DFT results

Crystal; Space group; System; Theory; Remark; Result
ZnCu2GeTe4; I-42m, No. 121; r2SCAN structure; r2SCAN + SOC + Boltzmann transport with a constant mean free path; "the same calculation in r2SCAN missed its lab check; without dispersion, so weakly bound layers or chains may lie too far apart; its Fermi surface is small, so slight doping could change this greatly; it has a gap, or nearly one, in some functional, so may be no metal"; "295 K Hall concentration (unsigned, from the mean Hall coefficient) 0.0676 ×10²² cm⁻³; Hall mobility μH at 295 K per nanometer of mean free path 2.71 cm²/Vs"
Cu; Fm-3m, No. 225; vacancy-mediated migration of tungsten, on Cu's site, paired with a vacancy of Cu; RPBE on r2SCAN geometries; the same calculation in r2SCAN missed its lab check on differences between solutes; "activation energy for diffusion including vacancy formation, thermal equilibrium vacancies 2.05 eV; activation energy of diffusion at a fixed vacancy concentration 1.09 eV"
clean (110) surface of tungsten; -; "reaction Ru(tmm)(CO)3 → C7H5O3Ru* + H* (by C-H scission; Ru(tmm)(CO)3 = tricarbonyl(trimethylenemethane)ruthenium) at a full inhibitor layer of pyridine (bound by pyridine → C5H4N* + ½ H2; 4.7 per nm²), less one molecule per cell,, 1.48 nm² cell"; optB88-vdW//r2SCAN+rVV10; "not checked against measurements; the inhibitors move aside, over an unknown barrier; the top may be a constrained point on the way into the layer"; "ETS relative to the separated reactants 0.30 eV; change in transition-state energy on inhibition, inhibited minus uninhibited, most favourable site on each surface 4.89 eV"
monoclinic Ga2O3; -; hydrogen-hydrogen pair (H_i–H_i), charge 0, Cs symmetry, local vibrational mode: the 2nd highest of 4, mainly a rattling of the whole H2 molecule; r²SCAN; the structure may be metastable in r2SCAN; "kinetic energy distribution (KED) fraction for one of the two H atoms in the defect 0.48; E_kin(atom)/E_kin(mode) for the other of the two H atoms in the defect 0.47"
pristine CoSi2(111) terminated by a complete Si–Co–Si triple layer; -; C atom (bonded to 2 H, and to Si and Co of the surface) of intact adsorbed CH2, coverage 0.91 per nm²; r2SCAN+rVV10; -; "interatomic distance between bonded C and H atoms 1.09 Å; C–Si bond length to the surface 1.83 Å; C–Co bond length to the surface 2.08 Å; height above the topmost non-hydrogen atom of the adsorbate-free surface 1.3 Å"
adsorbed SiH3 on Ni/Si-terminated NiSi(111); -; -; rev-vdW-DF2; this method missed its lab check; E_f (vs. SiH4(g), H2(g)) -0.88 eV
TiSi2; Cmcm, No. 63; Ti randomly substituted for Si, 12.1 per 100 lattice sites, or 18% of the Si sites; LDA on PBEsol geometries; a cell changed shape, which a film might not allow; density of states at the Fermi level 0.57 states/(eV atom)
purple plague (Al2Au); -; r2SCAN structure; PBEsol + Boltzmann transport with a constant relaxation time; the same calculation in r2SCAN missed its lab check on Hall coefficients for a constant mean free path; ordinary RH at 295 K (low-field limit, negative if electron-like) 1.58 ×10⁻¹⁰ m³/C
dissociative electron attachment to gas-phase WSF yielding WF⁻ + S; -; -; PBE0-D3(BJ)//ωB97X-D3(BJ); not checked against measurements; thermochemical reaction threshold ΔE(0 K) 4.57 eV
gas-phase reaction IrCp(CO)(NCMe) → IrCp(CO) + MeCN; -; NCMe: acetonitrile; a collision-limit estimate on ωB97M(2)//PBE0-D3(BJ); "not checked against measurements; a ground state's spin is unsure"; "maximum possible log10 k∞ at 200 °C, k∞ in s⁻¹ -0.9; maximum possible log10 k∞ at 300 °C, k∞ in s⁻¹ 2.4; maximum possible log10 k∞ at 400 °C, k∞ in s⁻¹ 4.7"
Si(100)-(2×1), with one Cl on each dimer atom; -; one impact of a neutral 35 eV Ar atom, incident along the normal, aimed at a point 0.1 Å from the highest atom, which is Cl, on a line that passes 0.10 Å from Cl 1.9 Å above the top and 0.67 Å from Si at the top, slab at 0 K; r2SCAN molecular dynamics; "not checked against measurements; one trajectory, not a mean"; "final kinetic energy of the scattered Ar atom 0.48 eV; ratio of outgoing to incoming kinetic energy for scattered argon 1.4 %; Ar reflection angle (from the surface normal) 38 deg; Ar scattering angle on reflection (0 = undeflected) 142 deg"
zinc-blende SiGe; -; manganese substituting for silicon (Mn_Si), an ordered alloy, net spin 3 μB at charge 0 and 4 μB at charge -1; r²SCAN; "may be a broken-symmetry spin state; such values missed their lab check"; "Franck–Condon relaxation energy in charge state 0 after a vertical transition from charge state -1 0.04 eV; HR factor, q = 0, starting at the q = -1 geometry 4.6; effective phonon energy at charge 0, 0/-1 configuration coordinate 9 meV; Franck–Condon relaxation energy in charge state -1 after a vertical transition from charge state 0 0.06 eV; HR factor, q = -1, starting at the q = 0 geometry 4.4; effective phonon energy at charge -1, 0/-1 configuration coordinate 13 meV"
amorphous Ga-Zn oxide (Ga:Zn = 2:1); -; "Ga atom (bonded to 4 O; 3.94 Å from the defect) at an O vacancy holding one H (charge +1; as H on metal; the missing O was bonded to 3 Ga; nearest metals Ga at 1.8 Å, Ga at 2.0 Å, Ga at 2.3 Å, Ga at 3.3 Å and Zn at 3.4 Å)"; r²SCAN; "such values missed their lab check; a learned potential made the glass"; "nuclear quadrupole coupling constant C_Q of ⁷¹Ga 11.6 MHz; electric-field-gradient (EFG) asymmetry η 0.36"
TaSi2; P6422, No. 181; (11-21) face, outer planes as cut: Si/TaSi/TaSi2/TaSi at depths of 0.0/0.1/0.4/0.8 Å; RPBE//rev-vdW-DF2; not checked against measurements; surface energy γ 1.81 J m-2
the reaction MoCl4* → MoCl3* + Cl* on Mo(110) precovered with 5.3 H per nm²; -; 1.12 nm² cell; harmonic transition-state theory on rev-vdW-DF2; "this method missed its lab check on clean surfaces' barriers; the barrier may be too low, as DFT didn't follow the whole path; may be too fast, as any rise to the separated fragments isn't counted"; log10 of the unblocked reaction probability per gas-surface encounter at 300 °C (no blocking by the layer) 0.0
gas-phase reaction Hf(NMe2)4(C2H4) → Hf(NMe2)4 + C2H4; -; -; CCSD(T)//PBE0-D3(BJ); "not checked against measurements; a ligand is only loosely held"; BDE at 298 K 12.5 kJ/mol